Simulation summary

At the r²SCAN+rVV10 level, the etch step (*Si)2(*SiH)Si(OH) + H2O(g) + NH3(g) → (*Si)(*SiH)Si(OH)2 + *SiH + NH3(g) (H2O breaking the Si-Si back bond, with NH3 as the proton's relay) on Si(100)-(2×1), with one H on each dimer atom (1.18 nm² cell) (remark: the saddle covers only a later part of the step) shows a lower-bound value of the transition structure's imaginary frequency of 1071 cm-1.

At the RPA@PBEsol//r²SCAN+rVV10 level, HCl on the fluorinated anatase TiO2(101) surface, terminal F 5.2 nm⁻², bridging F 5.2 nm⁻² (adsorbed without dissociation, 0.86/nm²) (remark: not checked against measurements) shows an electronic adsorption energy ΔE_ads, exothermic negative of -0.15 eV.

At the r²SCAN level, tetragonal (P42/nmc) Hf0.5Zr0.5O2 with Co on 3.12% of the cation sites and compensating vacancies on 1.56% of the O sites (stress-free, one quasi-random Zr16Hf15CoO63 cell) (remark: not checked against measurements) shows a shortest edge length of the pseudo-cubic unit cell of 5.079 Å, an intermediate pseudo-cubic cell parameter of 5.079 Å and a long-axis lattice parameter of the pseudocubic cell of 5.202 Å.

According to PBEsol (partly with r²SCAN force constants) + T-matrix and Boltzmann transport, Pt on Si's site in zinc-blende GeSi (space group F-43m) (ordered model, neutral, 1e20 defects/cm³) (remark: the same calculation in r2SCAN missed its lab check; may not be converged in the phonon mesh; rough, as its electronic state depends on the k-points; the real, disordered material conducts heat much less well; rough, as an atom is too loosely held to be harmonic; the force constants are rough) has a κ_lat at 300 K with the defects modeled as pure mass disorder of 39.7 W/m-K and a κ_lat at 300 K with the defect modeled as a pure force-constant perturbation of 23.6 W/m-K.

According to dielectric-dependent range-separated hybrid r²SCAN, isolated platinum adatom on an unsupported 2H-MoS2 monolayer (remark: a charge is only barely stable) has a stable charge state at midgap Fermi level of 0.00 e, a maximum stable charge state of 1 e and a lower limit of the stable charge-state range of -1 e.

According to HSE06 (partly with r²SCAN force constants) + T-matrix and Boltzmann transport, an I substitutional in diamond (C) (defects of charge +1 at 1×10²⁰ cm⁻³, 300 K, single-mode relaxation time approximation, no scattering by free electrons or holes) (remark: the same calculation in r2SCAN missed its lab check on dopants that give free carriers; from a small supercell, whose images affect the defect strongly; the force constants are rough) has a frequency below which phonons carry 50% of the heat of 11 THz and a MFP at the 50% point of the phonon thermal conductivity accumulation function of 120 nm.

According to B2GP-PLYP-D3(BJ)//ωB97X-D3(BJ), the gas-phase dissociative ionization e⁻ + Mo(CO)4(PMe3) → Mo(CO)3(PMe3) + CO⁺ + 2 e⁻ (remark: not checked against measurements) has a thermochemical threshold Eth(0 K) of 15.77 eV.

According to optB88-vdW//rev-vdW-DF2, Mo(NH3)F2* decomposition to Mo(NH3)F* + F* over Mo/N-terminated β-Mo2N(001) (remark: this method puts whole depositions too far uphill) has a reaction energy at infinite separation of the adsorbed species of 0.66 eV.

At the harmonic transition-state theory on rev-vdW-DF2 level, RuCl2(CO)2(a) → RuCl2(CO)(a) + CO(a) on the ruthenium (0001) surface (remark: this method missed its lab check on barriers) shows a log10 of the forward rate constant in s⁻¹ at 200 °C of 8.2, a log10 of the forward rate constant in s⁻¹ at 300 °C of 9.2, a log10 of the forward rate constant in s⁻¹ at 400 °C of 9.8 and a log10(k_rev/s⁻¹) at 300 °C, per site at unit coverages of 11.1.

At the r²SCAN+rVV10 level, hexagonal GaN (layered, basal planes fixed flat) with 12.5% Zn cation-site occupancy and a compensating N-site vacancy fraction of 4.17% (stress-free, Ga42Zn6N46 SQS supercell, one configuration) shows an average Bader charge per Ga atom of 1.69 e, an average Bader charge per Zn atom of 1.08 e and an average Bader charge per N atom of -1.69 e.

According to ωB97M-V/SMD//B3LYP-D4, TS3 for Si–N cleavage in SiF3-NHSiH3 (Si3N4 cluster model) by H2PO4⁻ in water (3 further explicit waters, etchant at 1 mol/L, associative path; at this point: Si-O forms and H transfer) has a Wiberg bond index of the Si–N bond to the leaving group of 0.47, a partial charge on the central Si from IAO population analysis of 2.00 e, an IAO charge on the leaving N of -0.94 e and a Wiberg bond index (WBI) for the incipient Si–O bond of 0.05.

According to r²SCAN, an O atom (bonded to 2 In and 2 Zn; 4.00 Å from the defect) at an O vacancy (charge +2; the missing O was bonded to 4 In and 1 Zn; nearest metals Zn at 2.2 Å, In at 2.5 Å, In at 2.6 Å, In at 2.7 Å and In at 2.8 Å) in In-Zn-O in the amorphous phase (In:Zn at. ratio 5:1) (remark: such values missed their lab check; a learned potential made the glass; the sign means little, as η is near 1) has a nuclear quadrupole coupling constant C_Q of ¹⁷O of 2.04 MHz and an electric field gradient asymmetry parameter of 0.92.

According to HSE, a Co substitutional on Ga in ordered Ga0.125Al0.875N (space group Cm) (atomically ordered alloy) (remark: less sure for a partly filled d or f shell; the host's gap may be too narrow; this method missed its lab check) has a (1+/0) CTL above the VBM of 0.50 eV, a (1+/0) CTL below the CBM of 4.73 eV, a (0/1−) CTL above the VBM of 2.04 eV and a (0/1−) CTL below the CBM of 3.19 eV.

At the optB88-vdW//rev-vdW-DF2 level, atomic nitrogen adsorbed on Si-terminated Mo5Si3(110) (remark: the same calculation in rev-vdW-DF2 missed its lab check) shows a formation energy with NH3(g) and H2(g) as reference states of -0.21 eV.

According to GGA-PBEsol, the Σ13 (320) twin boundary in B20 CoSi (remark: not checked against measurements; the cut leaves faces that lie above the crystal's plain ones) has a separation work of 4.11 J m⁻².

According to PBE0-D3(BJ)//ωB97X-D3(BJ), the abstraction reaction RuOF4 + H → RuOF3 + HF in the gas phase (remark: the same calculation in ωB97M-V missed its lab check on transition metals' reaction enthalpies) has a heat of reaction ΔH at 298 K of -273.5 kJ/mol.

At the scalar-relativistic PBE0 level, an isolated system of one neutral barium atom and one neutral bismuth atom (collision: head-on, energy: CM frame, electronic state: lowest found) (remark: not checked against measurements; lacks spin-orbit coupling, which matters here) shows an internuclear separation at closest approach for E = 1 eV of 2.380 Å, an internuclear separation at closest approach for E = 3 eV of 2.242 Å, an internuclear separation at closest approach for E = 10 eV of 1.996 Å, an internuclear separation at closest approach for E = 30 eV of 1.703 Å and an internuclear separation at closest approach for E = 100 eV of 1.361 Å.

According to r²SCAN, the (102)[010] STGB in β-Sn (remark: not checked against measurements) has an ideal work of cleavage of the bulk crystal on the GB planes of 0.90 J m⁻².

At the r²SCAN+rVV10//rev-vdW-DF2 level, CH3F on Al/Co-terminated CoAl(110) (remark: the same calculation in rev-vdW-DF2 missed its lab check on binding energies; the slab's lower magnetic state isn't used) shows a harmonic Gibbs free energy of adsorption at 10 Pa and 200 °C of 0.75 eV, a harmonic Gibbs free energy of adsorption at 10 Pa and 300 °C of 0.94 eV and a harmonic Gibbs free energy of adsorption at 10 Pa and 400 °C of 1.13 eV.

According to r²SCAN, an Ag substitutional on Hf in monoclinic HfO2 (space group P2_1/c) (ground-state configuration in each charge state) (remark: the supercell may bias an open shell's anisotropy; not checked against measurements) has a P_min (q = -2, EF at VBM), lowest principal value of the elastic dipole tensor Pij (P > 0 for expansion) of 4.5 eV, an intermediate principal component of the defect elastic dipole in charge state -2, Fermi energy at the valence-band maximum, positive for a defect that expands the host of 10.3 eV and a largest principal value of the elastic dipole tensor in charge state -2 with the Fermi level at the VBM (positive for lattice expansion) of 16.3 eV.

At the rev-vdW-DF2//r²SCAN+rVV10 level, an inhibitor layer of isopropanol (bound by iPrOH → C3H7O* + ½ H2) on clean (100)-oriented TiN surface (cell footprint 1.78 nm²) (remark: r2SCAN+rVV10 missed its lab check on layers' densities and losses; its electronic state is in doubt) shows a saturation coverage θ_sat (filled until no sites remain or further molecules gain over 1.0 eV less than the first) of 5.0 molecules per nm².

At the r²SCAN level, an H atom (neighbours Zn at 1.65 Å (which has 3 O), In at 2.16 Å (4 O); nearest O at 2.81 and 2.87 Å) at an O vacancy holding one H (charge 0; as H on metal; the missing O was bonded to 1 In, 1 Ga and 1 Zn; nearest metals Zn at 1.9 Å, In at 2.2 Å, Ga at 2.9 Å, Zn at 3.3 Å and Zn at 3.7 Å) in amorphous 1:3:2 indium-gallium-zinc oxide (remark: not checked against measurements; a learned potential made the glass; this form is never the stable one in HSE06) shows an A_iso(¹H) of 98 MHz, a ¹H hyperfine interaction along the principal axis of weakest coupling of 94.0 MHz, an intermediate-magnitude principal value of the ¹H hyperfine tensor of 95.0 MHz and an A_max(¹H) (hyperfine principal value of largest magnitude) of 104 MHz.

According to PBE0-D3(BJ) on r²SCAN+rVV10 geometries, the reaction P=O + H2O → P(OH)-OH of one molecule with one P=O bond in Si32P4O74 supercell representing PSG with Si/P = 8 (at one representative 1.45 Å bond, attacked P with P–O bond lengths of 1.45, 1.55, 1.55 and 1.59 Å, double-bonded O bound to 1 P) (remark: barely checked against measurements; the glass is a bond-switching model; probably about 0.2 eV too low, to judge by coupled cluster on molecules) has a reaction barrier measured from the free molecule and the empty glass of 1.20 eV and an activation barrier ΔE‡ referenced to the molecule's most stable precursor state at the bond of 1.67 eV.

At the LC-ωPBE-D3(BJ)/SMD//B3LYP-D4 level, the aqueous cleavage of the Si-N bond of Si(OPO(OH)2)(OH)2-NHSiH3 (a cluster model of nitride in phosphoric acid) by HF2⁻ (3 extra explicit H2O, [etchant] = 1 M, associative pathway) (remark: this method missed its lab check) shows a relative Gibbs energy of the pre-reactive complex (25 °C, separated reactants as zero) of -22.2 kJ/mol, a Gibbs free energy of the first transition state (Si-F bond formation and H transfer) relative to the separated reactants at 25 °C of 3.8 kJ/mol, a Gibbs energy change from the separated reactants to the first intermediate (adduct) at 25 °C of -30.2 kJ/mol, a ΔG(separated reactants → TS2) at 25 °C with 3 H transfers in TS2 of -3.4 kJ/mol, a G(INT2, adduct) − G(separated reactants) at 25 °C of -47.2 kJ/mol and a relative Gibbs energy of TS3 (Si-N scission, 25 °C, separated reactants = 0) of -25.2 kJ/mol.